Calculated properties

* rock-salt CaS (Fm-3m), at 2 GPa: PET-OMAD-S (machine-learned potential) shear modulus (VRH average) 42.44 GPa, Hill-averaged Young's modulus 104.3 GPa, elastic modulus C11 149.5 GPa, elastic modulus C12 21.46 GPa, elastic modulus C44 32.05 GPa, isotropic Poisson ratio (VRH) 0.229
* pyrite-type PtP2 (Pa-3): PBEsol shear modulus (VRH average) 125.0 GPa, Hill-averaged Young's modulus 309.5 GPa, elastic modulus C11 430.5 GPa, elastic modulus C12 79.75 GPa, elastic modulus C44 99.43 GPa
* LaBr3 (No. 176), in the LaCl3 lattice: PBEsol shear modulus (VRH average) 23.91 GPa, Hill-averaged Young's modulus 63.99 GPa, elastic modulus C11 82.20 GPa, elastic modulus C12 44.00 GPa, elastic modulus C13 66.93 GPa
* AlRuTi2 (No. 123): PET-OMAD-S (machine-learned potential) shear modulus (VRH average) 50.32 GPa, Hill-averaged Young's modulus 135.6 GPa, elastic modulus C11 180.5 GPa, elastic modulus C12 132.8 GPa, elastic modulus C13 132.3 GPa, elastic modulus C33 172.0 GPa
* AlGa2ScN4 (No. 65): PET-OMAD-S (machine-learned potential) shear modulus (VRH average) 138.5 GPa, Hill-averaged Young's modulus 342.9 GPa, isotropic Poisson ratio (VRH) 0.238, longitudinal sound speed in the polycrystalline material 8.348 km/s, polycrystalline shear wave velocity 4.895 km/s, elastic Debye temperature θD 760.1 K
* hawleyite (CdS): PBEsol shear modulus (VRH average) 17.35 GPa, Hill-averaged Young's modulus 47.59 GPa, elastic modulus C11 74.38 GPa, elastic modulus C12 55.58 GPa, elastic modulus C44 26.11 GPa, maximum zone-centre vibrational frequency of the computational cell 285.6 cm-1; vs expt.: CdS (P63mc): shear modulus 15 GPa, Young's modulus 42 GPa
* 2H delafossite InAgO2: PET-OMAD-S (machine-learned potential) shear modulus (VRH average) 30.10 GPa, Hill-averaged Young's modulus 83.37 GPa, elastic modulus C11 167.8 GPa, elastic modulus C12 71.49 GPa, elastic modulus C13 86.69 GPa, elastic modulus C33 305.1 GPa
* w-BN (No. 186), at p = 16 GPa: PBE shear modulus (VRH average) 410.0 GPa, Hill-averaged Young's modulus 933.0 GPa, elastic modulus C11 1025 GPa, elastic modulus C12 171.5 GPa, elastic modulus C13 83.34 GPa; vs expt.: BN (cubic (c-BN), F-43m) at ambient pressure: shear modulus 405 GPa; BN (hexagonal, P63/mmc): Young's modulus 85.22 GPa (ceramic, 297 K, hot-pressed, 97% BN, parallel to molding pressure)
* Mo2TaCN2 (No. 187): PET-MAD-S 1.6 (machine-learned potential) shear modulus (VRH average) 160.9 GPa, Hill-averaged Young's modulus 406.5 GPa, elastic modulus C11 490.4 GPa, elastic modulus C12 179.7 GPa, elastic modulus C13 155.3 GPa, elastic modulus C33 624.1 GPa
* antifluorite Rb2Te (No. 225): PBEsol shear modulus (VRH average) 5.68 GPa, Hill-averaged Young's modulus 14.84 GPa, elastic modulus C11 21.07 GPa, elastic modulus C12 8.60 GPa, elastic modulus C44 5.34 GPa
* GaScN2 (No. 160): PBEsol shear modulus (VRH average) 53.40 GPa, Hill-averaged Young's modulus 144.1 GPa, elastic modulus C11 264.4 GPa, elastic modulus C12 110.6 GPa, elastic modulus C13 97.48 GPa
* Al2InN3 (No. 156), +1.5% biaxial strain parallel to (0001): PBEsol shear modulus (VRH average) 84.11 GPa, Hill-averaged Young's modulus 214.4 GPa, elastic modulus C11 285.8 GPa, elastic modulus C12 91.46 GPa, elastic modulus C13 80.52 GPa